Simulation summary

titanium monosilicide (Cmmm, No. 65), (100) surface plane, 12.6 Å thick layer
functional: r2SCAN+rVV10
remark: doubtful: it includes the strain energy of another functional's geometry
E_surf: 1.82 J/m2

β-nickel(II) pyrophosphate, (110) surface plane, 14.9 Å thick layer
functional: r2SCAN
remark: not the ground state
E_surf: 0.59 J/m2

WTi2SiC4 (P3m1), (11-20) surface, 6.5 Å film
functional: PBEsol
E_surf: 2.04 J/m2

B2 Co1 La1 Ru1 (I-4m2, No. 119), (100) surface plane, 7.5 Å thick layer
functional: HISS+SOC
remark: doubtful: it includes the strain energy of another functional's geometry
E_surf: 2.39 J/m2

MgTi4InN2 (P-6m2), (11-20) surface, 4.6 Å film
functional: SevenNet-0 (machine-learned potential)
E_surf: 1.58 J/m2

SrCrNiP2 (I-4m2), (100) surface, 3.8 Å film
functional: LDA
remark: doubtful: it includes the strain energy of another functional's geometry
E_surf: 1.59 J/m2

As1 Np1 S1 (P4/nmm, No. 129), (100) surface plane, 5.7 Å thick layer
functional: MS1
remark: doubtful: it includes the strain energy of another functional's geometry
E_surf: 1.02 J/m2

Cu5 Pd1 Zn6 (Cmmm, No. 65), (010) surface plane, 17.2 Å thick layer
functional: r2SCAN+D3(BJ)
E_surf: 1.94 J/m2